Simulation summary

mBEEF predicts that $\mathrm{Vac_{B}}$ (q = 0) (4-fold site) in VB$_3$ (space group R$\bar{3}$m) (supercell size: 32 atoms, chemical potential limit: V-rich) (remark: doubtful: it includes the strain energy of another functional's geometry) has a formation enthalpy of 1.50 eV. HSE12s predicts that a (001) film of Mo (about 8 Å thick, with W for the outermost Mo) has a density of states N(E) averaged over approximately E$_F$ ± 0.2 eV of 0.648 states/eV per atom. HSE06+D3(BJ) predicts that Mg2VI6 (space group C2/m) has a net magnetization of 0.33 μB/atom. AM05 predicts that a neutral Rh-on-As antisite in Rh2Ni2AsP (space group P4mm) (24-atom cell) (remark: doubtful: the average over energy may be far from the value at the Fermi level itself, and can even change the other way) has a density of states N(E) averaged over approximately E$_F$ ± 0.4 eV of 0.717 states/eV per atom. PBEsol gives Sr$_4$Pd$_8$BiSb$_3$ (space group Fmm2) an E$_f$ of -0.70 eV/atom. PBEsol gives Ga$_5$As$_3$Te$_3$ (space group Pmm2) a density of states N(E) averaged over approximately E$_F$ ± 0.4 eV of 0.077 states/eV per atom. rVV10 gives an ordered MgSe$_{0.8}$Te$_{0.2}$(100) slab (space group I$\bar{4}$m2) (film thickness 4.3 Å) a surface energy γ of 0.48 J/m^2. PBEsol predicts that RhCuNi$_2$Pd$_2$ (space group I4mm) has a density of states N(E) averaged over approximately E$_F$ ± 0.4 eV of 1.405 states/eV per atom, a spin polarization P close to the Fermi level of -14.96 %, a largest on-site spin moment of 0.661 μB and an enthalpy of mixing ΔH$_{mix}$ from the P4/mmm end members RhNi$_3$Pd$_2$ and RhCu$_3$Pd$_2$ of -5.804 meV per atom. mBEEF gives CaNi$_2$Cu$_4$ (space group I4/mmm) (remark: doubtful: it includes the strain energy of another functional's geometry) an E$_f$ of -0.03 eV/atom. HSE06 gives an ordered CuIn$_{0.5}$Al$_{0.5}$S$_2$(100) slab (space group I$\bar{4}$2m) (film thickness 10.8 Å) a valence band maximum below the vacuum level of 5.41 eV. MACE-MPA-0 (machine-learned potential) gives a substitutional vanadium dopant (site 1 of 4) in Mn (space group I$\bar{4}$3m) (site fraction 1/29) a substitutional energy of -0.25 eV. SOGGA gives $\mathrm{Re_{Pt}}$ in Cu3Au-type VPt$_3$ (site fraction 1/24) a density of states N(E) averaged over approximately E$_F$ ± 0.4 eV of 1.012 states/eV per atom, a spin polarization P close to the Fermi level of 57.38 %, a total magnetic moment per cell of 8.922 μB and a largest on-site spin moment of 1.357 μB. PBEsol predicts that Ta$_2$MnFe (space group Fm$\bar{3}$m) has a density of states N(E) averaged over approximately E$_F$ ± 0.2 eV of 0.744 states/eV per atom, an average Fermi velocity of 3.399 10⁵ m/s, a spin polarization P close to the Fermi level of 61.26 %, a shear modulus (VRH average) of 92.75 GPa, a Hill Young's modulus E$_H$ of 247.6 GPa and an elastic stiffness c11 of 391.3 GPa. r²SCAN predicts that TaAgS$_2$ (space group P6$_3$/mmc) has a calculated E$_{gap}$ (HOMO-LUMO) of 0.000 eV. SG4 gives $\mathrm{As_{Sn}}$ in stannite Ag$_2$ZnSnS$_4$ (site fraction 1/4) (remark: doubtful: it includes the strain energy of another functional's geometry) a substitutional energy of 1.63 eV. optB86b-vdW gives CrO₄Ru (space group Cmmm) (remark: doubtful: it includes the strain energy of another functional's geometry) an E$_f$ of -1.62 eV/atom.